At the PBEsol level, MgPb3Te2SSe (space group P1) shows a mixing enthalpy with respect to Cm MgPb₃S₃Se and Cm MgPb₃Te₃Se of 23.63 meV/atom.